DFT results

According to HSE06, BiDy₂LaO₄TeTh (space group P4mm, tetragonal) has a theoretical density of 8.90 g/cc and a decomposition energy ΔE_d (compound minus competing phases) of 72 meV per atom.
At the r2SCAN+U level, Ni₃O₁₆Zn₁₀ (space group Cmce, orthorhombic) shows a theoretical density of 6.22 g/cc, a decomposition energy ΔE_d (compound minus competing phases) of 101 meV per atom and a DOS at E_F of 0.30 per eV per atom.
According to r2SCAN+U, Mn₅O₁₆Sr₆ (space group Cmce, orthorhombic) has a theoretical density of 5.15 g/cc and a decomposition energy ΔE_d (compound minus competing phases) of 13 meV per atom.
At the r²SCAN level, Au₂O₈Pd₅ (space group P2₁/c, monoclinic) shows a theoretical density of 8.80 g/cc, a decomposition energy ΔE_d (compound minus competing phases) of 42 meV per atom and an atomization energy per atom of 3.73 eV/atom.
According to r²SCAN, BaCa₂NSb (space group P6₃/mmc, hexagonal) has a theoretical density of 4.51 g/cc, a decomposition energy ΔE_d (compound minus competing phases) of 55 meV per atom and an atomization energy per atom of 3.88 eV/atom.
According to r2SCAN+U, TiW2O8 (space group Cm) has a theoretical density of 6.10 g/cc and a decomposition energy ΔE_d (compound minus competing phases) of 65 meV per atom.
According to r2SCAN+U, MoNbO₅ (space group Cm, monoclinic) has a theoretical density of 4.59 g/cc and a decomposition energy ΔE_d (compound minus competing phases) of 27 meV per atom.
According to r2SCAN+rVV10, Br₆Cd₂CsRb (space group R32, rhombohedral) has a theoretical density of 4.70 g/cc, a decomposition energy ΔE_d (compound minus competing phases) of 30 meV per atom and an atomization energy per atom of 2.77 eV/atom.
At the r2SCAN+U level, BaCu₁₄O₈ (space group F222, orthorhombic) shows a theoretical density of 5.86 g/cc and a decomposition energy ΔE_d (compound minus competing phases) of 27 meV per atom.
At the r²SCAN level, N₈NbSi₄W (space group Pmma, orthorhombic) shows a theoretical density of 5.59 g/cc, an atomization energy per atom of 6.22 eV/atom and a DOS at E_F of 0.14 per eV per atom.
According to r²SCAN, La₂MgO₄ (space group Cmce, orthorhombic) has a theoretical density of 6.32 g/cc, a decomposition energy ΔE_d (compound minus competing phases) of 35 meV per atom and an atomization energy per atom of 6.44 eV/atom.
According to r²SCAN, HfN₄W₂ (space group Pbcn, orthorhombic) has a theoretical density of 12.73 g/cc and an atomization energy per atom of 7.07 eV/atom.